Calculated properties

Q: What does PBEsol give for η-Hf3N2 (No. 166) (+2% uniaxial strain along [0001], other dimensions held)?
A: The density of electronic states g(E) within roughly 0.2 eV on either side of the Fermi level is 0.337 states/eV per atom.